Simulation summary

crystal & symmetry & system & method & remark & result \\
\hline
AuInSn & P4$_2$/mmc & aluminum on the tin site, substituted fraction x = 1/8 & r²SCAN & - & a 4.668 Å; unit cell dimension c 6.603 Å; average distance from the dopant site to its 4 nearest neighbors 2.696 Å; change in cell volume per atom -1.813 % \\
Nb$_2$S$_3$Se$_2$Sn$_2$Te$_3$ & Cm & - & r2SCAN+rVV10 & - & mass density 5.485 g cm⁻³; mean nearest-neighbor separation 2.558 Å; a 12.57 Å; cell parameter along the b axis 7.422 Å; unit cell dimension c 9.279 Å; lattice angle β of the conventional cell 132.1 deg \\
FeKSSe & P2 & neutral vacancy on the iron sublattice (site 2 of 2), 48-atom host supercell, chemical potentials taken from the elemental phases & MACE-MPA-0 (machine-learned potential) & - & ΔE$_f$ 1.55 eV \\
BaCu3O4 & Cmmm & Bi substituting for Cu (site 1 of 2), 8.33% Bi & r²SCAN & - & electronic density of states near the Fermi level (within about 0.4 eV) 0.185 states/eV per atom; spin polarization P close to the Fermi level -40.52 %; total spin magnetic moment of the cell 4.282 μ_B; largest single-site spin moment (m$_{max}$) 0.522 μ_B \\
AuCIrSr$_2$ & P4/mmm & - & r2SCAN+SOC & - & electronic density of states near the Fermi level (within about 0.4 eV) 0.336 states/eV per atom \\
Au$_2$Pd & R$\bar{3}$m & - & PBEsol & - & electronic density of states near the Fermi level (within about 0.2 eV) 0.435 states/eV per atom \\
(10$\bar{1}$0)-oriented GeTe$_2$Y$_3$ surface & P$\bar{3}$m1 & 11.0 Å thick film & r2SCAN+SOC & - & electronic density of states near the Fermi level (within about 0.2 eV) 0.426 states/eV per atom \\
Al$_2$AuBaGe & I4mm & neutral aluminum-on-gold antisite, 25-atom host supercell, chemical potentials taken from the elemental phases & r²SCAN & - & ΔE$_f$ 1.33 eV \\
Ir$_2$Te$_3$ & Pbcn & - & PBEsol & - & ΔH$_f$ -0.15 eV per atom \\
Cr$_3$GaMn$_2$S$_8$ & R$\bar{3}$m & neutral vacancy on the chromium sublattice, 28-atom host supercell, chemical potentials taken from the elemental phases & PBEsol & - & ΔE$_f$ 3.35 eV \\
ferroelectric orthorhombic HfO$_2$ & - & tungsten on the hafnium site, substituted fraction x = 1/8 & r²SCAN & doubtful & largest single-site spin moment (m$_{max}$) 1.102 μ_B \\
Ca$_2$Pt$_3$Si$_4$Ti & P$\bar{4}$m2 & - & LDA & - & electronic density of states near the Fermi level (within about 0.4 eV) 0.484 states/eV per atom \\
BaInCrF6 & P3m1 & neutral Cr vacancy, 54-atom cell & DD-r2SCANH & - & largest single-site spin moment (m$_{max}$) 2.888 μ_B \\
(0 0 1)-oriented BaPdZn$_2$ surface & Cmcm & 7.6 Å thick film & HSE06 & doubtful: it includes the strain energy of another functional's geometry & γ$_{surf}$ 0.66 J m-2 \\
(1 0 0)-oriented Co$_2$NiW surface & I4/mmm & 9.0 Å thick film & PBEsol & - & γ$_{surf}$ 3.46 J m-2 \\
Ag3Cu & R-3m & (11-20) surface, 5.6 Å film & vdW-DF-cx & doubtful: it includes the strain energy of another functional's geometry & γ$_{surf}$ 1.54 J m-2 \\
(1 1 0)-oriented Fe$_2$MgSc$_3$ surface & P4/mmm & 8.8 Å thick film & r²SCAN & - & mean nearest-neighbor separation 2.684 Å; film thickness (nucleus to nucleus) 7.582 Å; shortest interatomic distance d$_{min}$ 2.572 Å \\
Al$_2$In$_2$N$_5$Sc & Cm & - & PBEsol & - & average electronic part of the relative permittivity 6.300; mean long-wavelength refractive index 2.510 \\
Ge$_3$Si & Pmma & carbon on the germanium site (site 1 of 3), substituted fraction x = 1/24 & HSE06 & - & computed largest energy gap near the Fermi level 0.524 eV; computed occupied-unoccupied gap 0.524 eV \\
PdTa$_3$ & Pm$\bar{3}$n & neutral palladium-on-tantalum antisite, periodic cell with 32 atoms & vdW-DF-cx & - & electronic density of states near the Fermi level (within about 0.4 eV) 0.917 states/eV per atom \\
(0 1 0)-oriented CoCu$_5$Ti$_6$ surface & Cmm2 & 12.9 Å thick film & PBEsol & - & electronic density of states near the Fermi level (within about 0.2 eV) 0.718 states/eV per atom \\
Ba$_2$PPd$_6$Si & R$\bar{3}$m & neutral carbon in an interstitial position, 30-atom host supercell, chemical potentials taken from the elemental phases & r2SCAN+SOC & doubtful: it includes the strain energy of another functional's geometry & ΔE$_f$ 2.04 eV \\
N$_7$Nb$_3$Ta$_2$V$_2$ & P3m1 & chlorine on the nitrogen site (site 4 of 7), 14.3% Cl-doped & PBEsol & doubtful & total spin magnetic moment of the cell 0.164 μ_B; largest single-site spin moment (m$_{max}$) 0.108 μ_B \\
CuCrS2 & R3m & - & SevenNet-l3i5 (machine-learned potential) & - & ΔH$_f$ -0.54 eV per atom \\
B$_2$GaInNb$_4$ & P$\bar{6}$m2 & - & MS1 & - & electronic density of states near the Fermi level (within about 0.4 eV) 0.319 states/eV per atom \\
Hf$_2$N$_6$Ti$_3$V & Pm & fluorine on the nitrogen site (next to 2 Hf, 2 Ti and 2 V), substituted fraction x = 1/12 & r²SCAN & - & ΔE$_{sub}$ -0.07 eV \\
scheelite-type BaO$_4$W & I4$_1$/a & cerium on the tungsten site, substituted fraction x = 1/4 & HSE06 & - & ΔE$_{sub}$ 3.12 eV \\
Cd$_4$HgO$_5$ & C2/m & - & PBEsol & - & bulk elastic modulus 143 GPa \\
(0 1 0)-oriented Cl$_2$K surface & C2/m & 8.6 Å thick film & PBEsol & - & ionization potential (IP) 6.08 eV \\
(0 1 0)-oriented AsBaPt$_2$Sb surface & P2$_1$/m & 6.9 Å thick film & HSE06 & - & computed E$_{gap}$ 0.00 eV \\
Ni$_5$Si & - & film with its surfaces parallel to the (010) planes, thickness: approx. 11 Å & PBEsol & - & WF 4.65 eV \\
In$_5$MgNi & P4/mmm & neutral vacancy on the indium sublattice (11-fold site), periodic cell with 28 atoms & r²SCAN & - & avg. 1NN radial relaxation around the defect (+ outward, − inward) -0.167 Å; maximum host-atom displacement 1.456 Å \\